Ti₅AlPb₂ (space group I4/mcm) by r2SCAN -> crystallographic density Dx 7.57 g/cm^3, energy above the convex hull of competing phases -21 meV/atom, crystal binding energy relative to isolated atoms 4.32 eV/atom, DOS(EF) 0.80 per eV per atom
PbAs₂O₆ (space group P3̄1m) by r²SCAN+rVV10 -> total magnetic moment per atom 0.00 μB/atom
Hf6C5N (space group C2/m) by PBEsol -> cell volume per atom 12.1 A^3/atom
Ti₃N₂ (space group R3̄c), (112̄3) surface plane by r2SCAN -> γ_surf 2.24 J m-2
La₂InSb (space group Cmcm) by r2SCAN -> shear modulus 27 GPa, elastic modulus 68 GPa
L21 Pd₂ZrAl, compare: structure by LDA against the same structure relaxed again -> LDA energy above the lower-energy polymorph in the trial report 39 meV/atom
tetragonal La₂CoO₄ (space group I4/mmm) by r²SCAN+U -> theoretical energy band gap 1.38 eV
Y₂PdAs₂ (space group P6₃mc) by r2SCAN -> shear modulus 44 GPa, elastic modulus 114 GPa